Simulation summary

Calculations on MgSb2Te4 [R-3m] (temperature: 300) with Boltzmann equation in r²SCAN+rVV10 yield a mean lattice thermal conductivity at 300 K by the Boltzmann equation in r2SCAN of 1.59 W/(m K), a lattice thermal conductivity in its worst direction at 300 K by the Boltzmann equation in r2SCAN of 0.62 W/(m K), a ratio of the best direction's lattice thermal conductivity to the worst's at 300 K by the Boltzmann equation in r2SCAN of 3.32, a mean width of the phonons, as a share of their frequency, at 300 K by the Boltzmann equation in r2SCAN of 3.67 % and a share of the lattice thermal conductivity that is tunnelling between modes at 300 K by the Boltzmann equation in r2SCAN of 8.50 %.
With r2SCAN, we obtain for TiNbB4 [P6/mmm] a phonon-limited resistivity at 300 K along the best direction in r2SCAN of 6.36 μΩ cm.
With HSE06, on the structure from r²SCAN+U, of the electrons alone, at long wavelengths, we obtain for Fe9O10 [P-1] a birefringence of 0.308 and a refractive index of 2.392.
With Boltzmann equation in r²SCAN, we obtain for calcium indate [Fd-3m] (temperature: 300) a mean lattice thermal conductivity at 300 K by the Boltzmann equation in r2SCAN of 14.62 W/(m K), a lattice thermal conductivity in r2SCAN at 300 K in the worst direction of 14.6 W/(m K), a ratio of the best direction's lattice thermal conductivity to the worst's at 300 K by the Boltzmann equation in r2SCAN of 1.00, a mean width of the phonons, as a share of their frequency, at 300 K by the Boltzmann equation in r2SCAN of 1.55 % and a share of the lattice thermal conductivity that is tunnelling between modes at 300 K by the Boltzmann equation in r2SCAN of 3.96 %.
With PBEsol, we obtain for Hf2O [P-31m] a density of 13.79 g/cm³, an energy above competing phases of 5 meV/atom and a states at Fermi level of 0.28 per eV per atom.
Calculations on AlSiS [R-3m] with r²SCAN+D4 with the gap of HSE06 (remark: the shortest wavelength that was tried) yield a shortest wavelength at which a waveguide's dispersion is anomalous of 922 nm.
With r2SCAN, we obtain for Ti2NbGeC [Cmcm] (spin-orbit: if heavy) a phonon-limited resistivity at 300 K along the best direction in r2SCAN, with any correction for spin-orbit coupling of 18.86 μΩ cm, a ratio of the highest to the lowest resistivity by direction in r2SCAN, with any correction for spin-orbit coupling of 3.48, a phonon-limited resistivity at 77 K by Ziman's formula in r2SCAN, with any correction for spin-orbit coupling of 2.88 μΩ cm, a rise of the phonon-limited resistivity with temperature at 300 K in r2SCAN, with any correction for spin-orbit coupling of 0.415 % per K, a Drude lifetime of the electrons at 300 K in r2SCAN, with any correction for spin-orbit coupling of 15.2 fs and a plasma energy in r2SCAN, with any correction for spin-orbit coupling of 3.16 eV.
With HSE06 with spin-orbit coupling where it matters, over all directions, we obtain for ZnGaPS [R3m] an electron effective mass of 0.39 m_e.
Calculations on zirconium nitride [P6_3/mmc] with HSE06 yield a formation energy of -1.9 eV/atom. Experiment gives ZrN (Fm-3m) a formation enthalpy of -365.3 kJ/mol (298.15 K).
With rev-vdW-DF2, we obtain for AlB2-type yttrium disilicide a magnetic moment of 0.0 μB/atom.
Calculations on CuRe2O6 [Immm] with r2SCAN yield a bulk modulus of 215 GPa.
With phonons alone in PBEsol, with the spins held in order, at 300 K, we obtain for Mn2Fe3Al3 [C2/m] a phonon-limited resistivity at 300 K of 58.42 μΩ cm and a phonon-limited mean free path of electrons at 300 K of 3.5 nm.
Calculations on TlGa5Te8 [P2] (temperature: 300) with Boltzmann equation in PET-MAD, on a structure that the potential relaxed and DFT didn't yield a mean lattice thermal conductivity at 300 K by the Boltzmann equation in a learned potential of 0.57 W/(m K), a lattice thermal conductivity in its best direction at 300 K by the Boltzmann equation in a learned potential of 0.81 W/(m K), a lattice thermal conductivity in its worst direction at 300 K by the Boltzmann equation in a learned potential of 0.11 W/(m K), a ratio of the best direction's lattice thermal conductivity to the worst's at 300 K by the Boltzmann equation in a learned potential of 7.48, a mean lattice thermal conductivity with one isotope of each element at 300 K by the Boltzmann equation in a learned potential of 0.58 W/(m K) and a mean width of the phonons, as a share of their frequency, at 300 K by the Boltzmann equation in a learned potential of 3.38 %.
Calculations on CsGaSi7Te12 [R3] with HSE06 yield a calculated least direct gap of 2.42 eV, a calculated band gap with spin-orbit coupling of 2.35 eV, a density of 3.34 g/cm³ and an energy above competing phases of 28 meV/atom.
With r2SCAN, we obtain for Hf3TiNi2 [Fd-3m] a bulk modulus of 141 GPa.
Calculations on BaGa3AlThN6 [P1] with PBEsol yield a magnetic moment of 0.0 μB/atom.
With r²SCAN+rVV10, we obtain for the GeSiH3(40-1) surface [C2/m] a surface energy of 0.1 J/m2.
With r²SCAN+rVV10, we obtain for NdTh4As5 [I4/m] a volume of 27 Å³/atom.
With HSE06, we obtain for CeTh4O10 [I4/mmm] a formation energy of -3.9 eV/atom.
With r2SCAN, we obtain for CaAl2SiS6 [P4/ncc] a bulk modulus of 31 GPa.
With r2SCAN, we obtain for Ti6Ge2N9 [R-3m] a least plasma energy over polarisations of 0.19 eV, a ratio of the second-greatest to the greatest of the three principal plasma energies of 1, a share of sunlight that a flat surface absorbs of 41 %, a transmittance of daylight through a film 10 nm thick of 79 %, a plasmonic quality −ε1/ε2 at 800 nm of 3.99 and a reflectance at 800 nm of 86 %.
Calculations on SrMg3Ga2 [P6/mmm] with r2SCAN yield a volume of 24 Å³/atom.
With isotropic Eliashberg theory in r²SCAN, we obtain for HoOsB2 [Pnma] a superconducting temperature by isotropic Eliashberg theory in r2SCAN of 3.8 K.
With r²SCAN+rVV10, we obtain for ZrSn2Se4 [Pbam] (temperature: 300) a lattice thermal conductivity in its best direction at 300 K by the Boltzmann equation in r2SCAN of 2.70 W/(m K), a mean lattice thermal conductivity with one isotope of each element at 300 K by the Boltzmann equation in r2SCAN of 1.21 W/(m K), a share of the heat-carrying phonons' scattering that is by four-phonon collisions at 300 K by the Boltzmann equation in r2SCAN of 12.9 % and a free path beyond which half of the heat is carried at 300 K by the Boltzmann equation in r2SCAN of 7.0 nm.
Calculations on Rb3ReO5 [P2_1] with r²SCAN0 yield a calculated band gap of 5.4 eV.
Calculations on the (112) surface of MnCo3 [P4/mmm] with r2SCAN yield a surface energy of 2.6 J/m2.
Calculations on SnGeTe2 [P6_3mc] with r2SCAN yield a volume of 33 Å³/atom.
Calculations on the ZnAl2SiN4(101) surface [P2_1] with r2SCAN yield a surface energy of 1.9 J/m2.
Calculations on La4BiHO3Te [Pmm2] with HSE06 yield a formation energy of -2.5 eV/atom.
With r2SCAN, we obtain for CaZn2Al2 [I4/mmm] a resistivity at 300 K of a square wire 8 nm wide in r2SCAN of 20.7 μΩ cm.
Calculations on the K5Ge2Se5(001) surface [P-1] with r²SCAN+rVV10 yield a surface energy of 0.3 J/m2.
Calculations on the MgTiB4(0001) surface [P6/mmm] with r2SCAN yield a work function of 3.5 eV.